Computed values

crystal	symmetry	system	method	remark	result
ferroelectric orthorhombic HfO$_2$	-	C at the O position neighboring Mg at the Hf position, charge +1, spin 1/2, on the O site with 3 Hf at a mean 2.10 Å, about C1 symmetry, nucleus: O with 4 Hf at 2.09 to 2.29 Å, 2.59 Å from the atom with the most spin	r2SCAN on HSE06 geometries	the electron may be partly the host's own	¹⁷O quadrupole coupling constant -1.28 MHz; Voronoi spin population of the atom 0.025 electrons
monoclinic ZrO$_2$	P2$_1$/c, monoclinic	F at the O position neighboring Ti at the Zr position, charge -1, spin 1, on the O site with 3 Zr at a mean 2.09 Å, about C1 symmetry, nucleus: O with 3 Zr at 2.12 to 2.20 Å and 1 Ti at 2.24 Å, 2.24 Å from the atom with the most spin	r2SCAN on HSE06 geometries	-	¹⁷O quadrupole coupling constant -0.66 MHz; Voronoi spin population of the atom 0.034 electrons
wurtzite AlN	P6$_3$mc, hexagonal	O at the N position neighboring Zr at the Al position, charge -1, spin 1/2, about Cs symmetry, nucleus: O with 3 Al at 1.78 to 1.96 Å and 1 Zr at 2.11 Å, part of the defect, 2.11 Å from the atom with the most spin	DD-PBE0 on HSE06 geometries	the sign means little, as η is near 1	¹⁷O quadrupole coupling constant -2.55 MHz
alpha-Al$_2$O$_3$	R$\bar{3}$c, rhombohedral	Cr at the Al position, charge -1, spin 2, about C1 symmetry, nucleus: O with 3 Al at 1.79 to 1.91 Å and 1 Cr at 2.04 Å, 2.04 Å from the atom with the most spin	r2SCAN on HSE06 geometries	-	¹⁷O quadrupole coupling constant 2.25 MHz; Voronoi spin population of the atom 0.076 electrons
wurtzite ZnO	P63mc	Ag on Zn's site next to Li on Zn's site, charge -1, spin 1/2, about Cs symmetry, nucleus: O with 3 Zn at 1.94 to 1.95 Å and 1 Ag at 2.31 Å, 2.31 Å from the atom with the most spin, mean of 2 alike	hybrid DFT (HSE06)	the sign means little, as η is near 1	¹⁷O quadrupole coupling constant 1.07 MHz; η$_{EFG}$ 0.94
ZrHfO$_4$	Pc, monoclinic	Sc at the Hf position neighboring the H interstitial, polar orthorhombic phase, Hf and Zr in alternate (001) planes, charge -1, spin 1/2, about C1 symmetry, nucleus: O with 2 Hf at 2.11 to 2.27 Å and 2 Zr at 2.14 to 2.23 Å, 2.23 Å from the atom with the most spin	PBEsol on HSE06 geometries	this charge is never the stable one; the sign means little, as η is near 1	¹⁷O quadrupole coupling constant -1.13 MHz
MgO	Fm$\bar{3}$m, cubic	Cu at the Mg position, charge +1, spin 1, about Oh symmetry, nucleus: O with 1 Cu at 2.03 Å and 5 Mg at 2.11 to 2.21 Å, 2.03 Å from the atom with the most spin, mean of 6 alike	r2SCAN on HSE06 geometries	-	¹⁷O quadrupole coupling constant -4.33 MHz; Voronoi spin population of the atom 0.155 electrons
bixbyite In$_2$O$_3$	Ia$\bar{3}$, cubic	Mo at the In position, charge +1, spin 1, on the In site with 6 O at a mean 2.19 Å, about C2 symmetry, nucleus: O with 1 Mo at 2.01 Å and 3 In at 2.24 to 2.30 Å, 2.01 Å from the atom with the most spin, mean of 2 alike	PBEsol on HSE06 geometries	the sign means little, as η is near 1	¹⁷O quadrupole coupling constant 2.56 MHz
β-Ga2O3	C2/m	C on O's site next to Fe on Ga's site, charge +3, spin 2, on the Ga site with 6 O at a mean 2.00 Å and the O site with 3 Ga at a mean 1.87 Å, about Cs symmetry, nucleus: O with 3 Ga at 1.93 to 2.03 Å and 1 Fe at 1.97 Å, 1.97 Å from the atom with the most spin, mean of 2 alike	PBEsol on HSE06 geometries	the sign means little, as η is near 1	¹⁷O quadrupole coupling constant -1.47 MHz
alpha-quartz GeO$_2$	-	Y at the Ge position neighboring the H interstitial, charge +1, spin 1/2, about C1 symmetry, nucleus: O with 1 Ge at 1.79 Å and 1 Y at 3.03 Å, with the most spin	r2SCAN on HSE06 geometries	a lower, rearranged state exists	¹⁷O quadrupole coupling constant -13.9 MHz; Voronoi spin population of the atom 0.921 electrons
rutile SnO$_2$	P4$_2$/mnm, tetragonal	Nb at the Sn position neighboring Zn at the Sn position, charge +1, spin 1, about C1 symmetry, nucleus: O with 2 Sn at 2.20 to 2.21 Å and 1 Zn at 2.22 Å, 2.88 Å from the atom with the most spin	r2SCAN on HSE06 geometries	-	¹⁷O quadrupole coupling constant -11.5 MHz; Voronoi spin population of the atom 0.822 electrons
antiferrodistortive TiSrO$_3$	-	Pt at the Ti position, charge -1, spin 1/2, about C1 symmetry, nucleus: O with 1 Ti at 1.79 Å, 1 Pt at 2.17 Å and 3 Sr at 2.54 to 2.77 Å, 2.17 Å from the atom with the most spin	r2SCAN on HSE06 geometries	some of the distortion may be the host's own	¹⁷O quadrupole coupling constant -2.87 MHz; Voronoi spin population of the atom 0.111 electrons